Computed values

When the reaction [C4H7O2]* + HfCl4 → Cl* + [C4H7O2]HfCl3 at a full inhibitor layer of butanoic acid (bound by nPrCOOH + OH* → C4H7O2* + H2O; 3.4 per nm²), less one molecule per cell, on amorphous SiO<sub>2</sub> with 4.1 OH/nm² (1.45 nm² cell) is calculated with ωB97M-V//r2SCAN+rVV10 (remark: not checked against measurements; a higher saddle may lie on the way; an unconfirmed saddle; one patch of a glass that a learned potential made; the slab has a lower form), the apparent activation energy relative to the separated reactants is -0.04 eV and the ΔE‡ (from the adsorbed state) is 1.93 eV.

When the etch step *HfF + HF(g) → *HfF-F + H (on 1 O) (HF splitting its H-F bond; once the site has reacted with 1 HF) on adsorbate-free m-HfO<sub>2</sub>(-111) (1.31 nm² cell) is calculated with ωB97M-V//r2SCAN+rVV10 (remark: not checked against measurements), the binding energy of the reactant on the surface before reaction (negative if bound) is -1.21 eV and the energy of the product relative to the separated reactants is -1.46 eV.

We ran RPBE//r2SCAN+rVV10 on the ligand transfer O* + Hhfac → O-H* + hfac*, which hands hfac to a top Zr atom (originally bonded to 6 O) on bare monoclinic ZrO2(-111) (1.33 nm² cell) (remark: not checked against measurements) and found that its energy of the product relative to the separated reactants is -0.46 eV and its reaction energy (from the separated reactants to the product, in the surface's lowest form found) is -0.78 eV.

When a Zn atom (bonded to 5 O; 3.54 Å from the defect) at an O vacancy (charge 0; the missing O was bonded to 2 In, 1 Ga and 1 Zn; nearest metals Ga at 1.5 Å, Zn at 2.2 Å, In at 2.3 Å, In at 2.8 Å and Ga at 3.3 Å) in a-InGaZnO<sub>4</sub> obtained at a quenching rate of 270 K ps⁻¹ is calculated with r2SCAN meta-GGA (remark: such values missed their lab check; a learned potential made the glass; the sign means little, as η is near 1), the ⁶⁷Zn C_Q is 14.3 MHz and the asymmetry parameter η of the electric field gradient tensor is 0.93.

When regular Al–O bond near the interface between amorphous In<sub>3</sub>GaZn<sub>2</sub>O<sub>8</sub> and amorphous Al<sub>2</sub>O<sub>3</sub> on top of it (2.8 Å into the amorphous Al2O3 from interface 2, total charge 0, reaction: Al-O + H2 → Al-H + H-O) is calculated with r2SCAN+rVV10 (remark: one path at one site in one model; not checked against measurements), the IS energy referenced to the separated reactants, neutral site and gas-phase H<sub>2</sub> is 1.28 eV and the E<sub>TS</sub> − E(site⁰) − E(H<sub>2</sub>, gas) is 1.89 eV.

We ran r2SCAN+rVV10 on the reaction La(THF)* + 3 F* → La vacancy + LaF3(THF)(g) at a top La atom (originally bonded to 9 F) on (0001) surface of LaF<sub>3</sub> (1.33 nm² cell) (remark: not checked against measurements) and found that its energy required for desorption of the etch product is 6.23 eV.

When Ta(CH3NCH2)(N(CH3)2)4 adsorbed on Al-terminated Al3Ta(110) is calculated with RPBE//rev-vdW-DF2 (remark: the same calculation in rev-vdW-DF2 missed its lab check), the formation energy taking Ta(s), CH<sub>4</sub>(g), NH<sub>3</sub>(g) and H<sub>2</sub>(g) as the reference states is 12.39 eV.

When a single Mo adatom on 1 ML pseudomorphic Re/Ru(0001) is calculated with r2SCAN+rVV10 (remark: not checked against measurements; the added element's arrangement is assumed), the adatom migration barrier for hopping in the most favourable direction is 0.482 eV.

We ran a mean-field microkinetic model on rev-vdW-DF2 (worse than guessing on published processes) on thermal ALD of Mo on Mo(110) using MoI<sub>4</sub> and B<sub>2</sub>H<sub>6</sub> (doses: 10 Pa for 2 s then 100 Pa for 10 s, with 5 s purges) (remark: this model missed its lab check; no growth of Mo, with solid MoB2 favoured; that may be false, as this functional puts deposition too far uphill; not yet steady) and found that its net Mo loading per cycle at T = 100 °C is 0.00 atoms/nm².

We ran rev-vdW-DF2 on gaseous Ti(C5H12N3)2(C5H5)Cl (C5H12N3 has SMILES CN(C)C(=[N-])N(C)C) (from the crystal with space group P21/c, 4 formula units per primitive cell) and found that its net dipole moment is 6.33 D, its average length of the Ti–Cl bonds is 2.336 Å, its average length of the Ti–N bonds is 1.848 Å and its average length of the Ti–C bonds is 2.412 Å.

We ran HSE06 hybrid DFT on a vacancy of Si next to interstitial F in diamond cubic Si in Fd-3m (charge 0, spin 1/2, about Cs symmetry, nucleus: Si with 3 Si at 2.32 to 2.33 Å, with the most spin) (remark: the isotropic part lacks core polarization) and found that its A<sub>iso</sub>(²⁹Si) is -281 MHz and its ²⁹Si dipolar hyperfine coupling T (A∥ = a<sub>iso</sub> + 2T) is -62.4 MHz.

We ran RPBE//rev-vdW-DF2 on the reaction Al(C<sub>2</sub>H<sub>5</sub>)Cl(a) → Al(C<sub>2</sub>H<sub>5</sub>)(a) + Cl(a) on Al-terminated γ-TiAl(110) (remark: this method puts whole depositions too far uphill) and found that its reaction energy with each species adsorbed separately is 0.12 eV.

When one NH3 molecule in organosilicate glass (SiCOH) with CH2 as a quarter of its bridges (modelled as Si32C16O48H32) (at one cell's lowest site, centred 2.08 Å from the nearest atom of the undisturbed glass, closest contact H to H 2.28 Å) is calculated with r2SCAN on r2SCAN+rVV10 geometries (remark: not checked against measurements; the glass is a bond-switching model), the E<sub>sol</sub> (vs. free gas, < 0 if bound) is -0.24 eV.

When initially bare diamond(100), with symmetric dimers (2×1), after adsorbing 4.0 F per nm² (1.01 nm² cell) is calculated with r2SCAN+rVV10 (remark: from a provisional projection; r2SCAN+rVV10's magnetism here may be an artefact), the arithmetic mean of the F-C ICOHP over added F atoms bonded to 1 C is -12.45 eV and the avg. F-C bond order from ICOBI, added F on 1 C is 0.90.

We ran RPBE//r2SCAN+rVV10 on the reaction EtOH → C2H5O* + H* (by C-H scission; EtOH = ethanol) on Co(0001) (clean surface) (0.84 nm² cell) (remark: r2SCAN+rVV10 missed its lab check on barriers) and found that its ΔE‡ (from the adsorbed state) is 1.17 eV and its apparent activation energy relative to the separated reactants is 1.26 eV.

When oxygen vacancy in amorphous Ga–Zn–O (Ga:Zn = 1:1) (162-atom sample no. 3, Fermi level at the conduction band minimum, against ½O2) is calculated with HSE06 hybrid DFT (remark: a learned potential made the glass; not checked against measurements), the formation energy E^f[X^q] of the lowest-energy site, q = +2 is 3.21 eV and the formation energy E^f[X^q] of the lowest-energy site, q = 0 is 2.84 eV.